{"compound": "Ta2Sn", "space_group": "I4/mmm", "system": "substitutional titanium impurity at the tantalum site, 1 out of 18", "method": "PBEsol", "substitution energy [eV]": -0.55}
{"compound": "Zr4VC2N3", "space_group": "Imm2", "method": "PBEsol", "density of states within about 0.4 eV of the Fermi level [states/eV per atom]": 0.395}
{"compound": "SrZr2Pt2", "space_group": "I4/mmm", "system": "neutral Pt vacancy, 25-atom cell, from the pure elements", "method": "HSE06", "remark": "doubtful: it includes the strain energy of another functional's geometry", "formation energy [eV]": 5.03}
{"compound": "Y2Al3Si2", "space_group": "C2/m", "system": "(001) surface, 19.3 Å film", "method": "HSE06", "remark": "doubtful: it includes the strain energy of another functional's geometry", "surface energy [J/m2]": 1.29}
{"compound": "LaIn2BiTe4", "space_group": "P2/m", "system": "substitutional titanium impurity at the bismuth site, 1 out of 4", "method": "PET-OMat-S (machine-learned potential)", "substitution energy [eV]": -0.62}
{"compound": "tetragonal AgInS2", "method": "HSE06", "lattice constant a [Å]": 5.917, "lattice constant c [Å]": 11.35, "measured": "a = 5.828, c = 11.19 Å (chalcopyrite, 298 K, low-temperature form)"}
{"compound": "Hf4InSn", "space_group": "P4/mcc", "method": "PBEsol", "formation energy [eV/atom]": -0.21}
{"compound": "CuHg2AlS4", "space_group": "I-4", "method": "PET-MAD-S 1.6 (machine-learned potential)", "shear modulus (Hill average) [GPa]": 21.46, "Young's modulus (Hill average) [GPa]": 58.20, "elastic constant C11 [GPa]": 85.13, "elastic constant C12 [GPa]": 60.03, "elastic constant C13 [GPa]": 58.69, "elastic constant C33 [GPa]": 80.67}
{"compound": "VOF", "space_group": "P41212", "system": "(001)-oriented surface, film thickness 4.6 Å", "method": "PBEsol", "work function [eV]": 3.42}
{"compound": "ScZrRuAg", "space_group": "P4mm", "system": "(110)-oriented surface, film thickness 9.0 Å", "method": "r2SCAN", "mean distance to the nearest neighbour [Å]": 2.733, "distance between the film's outermost nuclei [Å]": 7.001, "shortest distance between two atoms [Å]": 2.561}
{"compound": "Ca2Cu2Sn", "space_group": "C2/c", "system": "(010)-oriented surface, film thickness 8.4 Å", "method": "PBEsol", "density of states within about 0.4 eV of the Fermi level [states/eV per atom]": 0.449}
{"compound": "Rb2HOCl", "space_group": "P21/m", "method": "PBEsol", "mean electron effective mass [m_e]": 0.42}
{"compound": "Mg2Cd3SSe4", "space_group": "Imm2", "method": "HSE12", "computed widest gap near the Fermi level [eV]": 2.592, "computed gap between filled and empty levels [eV]": 2.592}
{"compound": "Ag2SO3", "space_group": "P21/c", "system": "(001)-oriented surface, film thickness 4.7 Å", "method": "mTASK", "ionization energy [eV]": 5.41}
{"compound": "Zr4NbPd3", "system": "(110)-oriented film, approx. thickness 7 Å, Ni instead of the outermost Pd", "method": "HSE06", "work function [eV]": 3.85}
{"compound": "WPt12", "space_group": "Im-3", "method": "EAM (force field)", "remark": "without LO-TO splitting", "highest zone-center phonon frequency [cm-1]": 169}
{"compound": "HgZn2Te3", "space_group": "Imm2", "system": "(010) surface, 19.7 Å film", "method": "LDA", "ionization energy [eV]": 5.17}
{"compound": "Ni3Al2ZnGa", "space_group": "C2/m", "method": "PBEsol", "volume [Å³/atom]": 13.0}
{"compound": "UB2C", "space_group": "R-3m", "method": "HSE06", "density of states within about 0.4 eV of the Fermi level [states/eV per atom]": 0.302, "spin polarisation near the Fermi level [%]": 37.24, "largest spin moment on one atom [μB]": 1.741}
{"compound": "Cd2SnS4", "space_group": "I-4", "method": "SOGGA11-X", "computed band gap [eV]": 4.20}
{"compound": "Sr4Cu4Si3Ge5", "space_group": "Cm", "method": "PET-MAD-S 1.6 (machine-learned potential)", "bulk modulus [GPa]": 68}
{"compound": "rock-salt YSb", "space_group": "Fm-3m", "system": "(001)-oriented surface, film thickness 15.3 Å", "method": "r2SCAN", "surface energy [J/m2]": 0.60}
{"compound": "NbMo3Se6Te2", "space_group": "P1", "system": "substitutional phosphorus impurity at the selenium site (site 1 of 6), 1 out of 12", "method": "HSE06+D3(BJ)", "substitution energy [eV]": 1.23}
{"compound": "CuHgF5", "space_group": "C2/m", "method": "r2SCAN", "largest spin moment on one atom [μB]": 1.128}